Compound, Space group, Theory, Result
tetragonal Pd14SnTe, P4/mmm, DFT-r2SCAN, nearest neighbours (Pd–Pd) 2.77 Å; nearest neighbours (Pd–Sn) 2.78 Å; nearest neighbours (Pd–Te) 2.78 Å
monoclinic La6SbP2Te3, C2/m, r2SCAN+rVV10, nearest neighbours (La–P) 2.98 Å; nearest neighbours (La–Sb) 3.16 Å; nearest neighbours (La–Te) 3.20 Å
tetragonal CuMoTeO6, P-421m, r2SCAN+U+rVV10, nearest neighbours (Mo–O) 1.71 Å; nearest neighbours (Te–O) 1.92 Å; nearest neighbours (Cu–O) 2.04 Å
monoclinic FrLiCdO2, C2/m, DFT-r2SCAN, nearest neighbours (Li–O) 1.98 Å; nearest neighbours (Cd–O) 2.18 Å; nearest neighbours (Fr–O) 3.04 Å
Ca2Rh3PdGa4, P-4m2, DFT-r2SCAN, nearest neighbours (Rh–Ga) 2.45 Å; nearest neighbours (Pd–Ga) 2.49 Å; nearest neighbours (Ca–Ga) 3.22 Å
tetragonal PtAlCrO6, P42nm, DFT-r2SCAN, nearest neighbours (Cr–O) 1.88 Å; nearest neighbours (Al–O) 1.89 Å; nearest neighbours (Pt–O) 1.95 Å
BaPu4S8, C2/m, r2SCAN+rVV10, nearest neighbours (Pu–S) 2.69 Å; nearest neighbours (Ba–S) 3.18 Å
monoclinic Sc2NiGe2, C2/m, DFT-r2SCAN, nearest neighbours (Ni–Ge) 2.32 Å; nearest neighbours (Sc–Ge) 2.76 Å
tetragonal Pt2NiSn, I4/mmm, DFT-r2SCAN, nearest neighbours (Pt–Ni) 2.75 Å; nearest neighbours (Pt–Sn) 2.75 Å
triclinic C15H17BrO3S, P-1, r2SCAN+rVV10, nearest neighbours (C–H) 1.08 Å; nearest neighbours (C–O) 1.36 Å; nearest neighbours (C–C) 1.37 Å; nearest neighbours (O–S) 1.45 Å; nearest neighbours (C–Br) 1.91 Å
trigonal BaHgUBr6, P-31c, r2SCAN+rVV10, nearest neighbours (U–Br) 2.79 Å; nearest neighbours (Ba–Br) 3.23 Å; nearest neighbours (Hg–Br) 3.51 Å
tetragonal Au2CuAl, P4/mmm, DFT-r2SCAN, nearest neighbours (Au–Al) 2.71 Å; nearest neighbours (Au–Cu) 2.71 Å